formula & symmetry & system & method & result \\
\hline
Ni$_{2}$In$_{3}$ & P$\bar{3}$m1 & ε$_{biax}$ = -2% in the (0001) plane & LDA & average DOS within approximately ±0.2 eV of the Fermi level 0.309 states/eV per atom; mean in-plane stress σ$_{∥}$ (positive = tensile) -5.001 GPa \\
Ag$_{3}$Sb & Pm$\bar{3}$m & - & rSCAN & average DOS within approximately ±0.2 eV of the Fermi level 0.276 states/eV per atom; average v$_{F}$ 11.06 10⁵ m/s \\
PbSiAs$_{2}$ & R3m & cell parameters taken from PbSiSb$_{2}$ & PBEsol & average DOS within approximately ±0.2 eV of the Fermi level 0.550 states/eV per atom; average v$_{F}$ 6.142 10⁵ m/s \\
Hf$_{3}$Zr$_{2}$N$_{5}$ & C2/m & -1% axial strain in the [100] direction & r2SCAN & average DOS within approximately ±0.2 eV of the Fermi level 0.311 states/eV per atom; strain energy 1.186 meV/atom; uniaxial stress (tension positive) -3.296 GPa \\
Ag2Cu2Al & I4mm & -1.6% biaxial strain in the (001) plane & PBEsol & average DOS within approximately ±0.2 eV of the Fermi level 0.264 states/eV per atom; strain energy 0.730 meV/atom; mean in-plane stress σ$_{∥}$ (positive = tensile) -0.728 GPa \\
TiNbSi$_{2}$ & Immm & -3.6% axial strain along [010] at fixed cross-section & optB88-vdW & average DOS within approximately ±0.2 eV of the Fermi level 0.533 states/eV per atom; average v$_{F}$ 5.180 10⁵ m/s \\
NbZrO4 & P-4m2 & -1% biaxial strain in the (110) plane & PBE & average DOS within approximately ±0.2 eV of the Fermi level 0.647 states/eV per atom; strain energy 2.463 meV/atom; mean in-plane stress σ$_{∥}$ (positive = tensile) -3.447 GPa \\
CoNiGeSi & Pmc2$_{1}$ & - & LDA & average DOS within approximately ±0.2 eV of the Fermi level 0.350 states/eV per atom \\